Computed values

Ru3V2Zr in P4/mmm, (110) slab, film 4.2 angstroms in thickness | LDA | work function φ: 4.1 eV
Al5Ni2Pt2Rh, (110)-oriented slab, film thickness ~8 Å, plane indexed on the ordered lattice, Co replacing the outermost Pt atoms | PBEsol | work function φ: 4.8 eV